First-principles data

Mg on Zr's site next to Si on Zr's site in monoclinic ZrO2 [P21/c] (charge -2, atom: O with 1 Si at 1.64 Å, 1 Mg at 2.01 Å and 1 Zr at 2.07 Å, 1.6 Å from the defect) was studied in r2SCAN, where its ground-state partial charge on oxygen from Bader analysis equals -1.51 e and its Δq_Bader(O) relative to the pristine bulk equals -0.21 e.
Within r2SCAN on r2SCAN+rVV10 geometries, an O atom (bonded to N, and to 2 Hf of the surface) of intact adsorbed N2O on clean monoclinic HfO2(001) surface (coverage 0.95 × 10¹⁴ cm⁻²) (remark: the surface is metastable, as it has a lower form) is found to have a Bader effective charge of oxygen in the ground state of -0.83 e, an atoms-in-molecules (AIM) charge on O with the core vacancy present and its charge counted of -0.51 e and an adsorbate Bader electron gain in the core-hole state (overstates charge transfer) of 0.42.
Within r2SCAN on r2SCAN+rVV10 geometries, a surface O atom (bonded to 4 La; 0.8 Å below the adsorbate-free surface's top heavy atom) beside reacted XeF2 (split into Xe (on La) and 2 × F (on La)) on adsorbate-free hexagonal La2O3(0001) (coverage 0.83 × 10¹⁴ cm⁻²) (remark: other products may be lower; a little less sure, as it converged slowly) is found to have an atoms-in-molecules (AIM) charge on O with the core vacancy present and its charge counted of -0.84 e.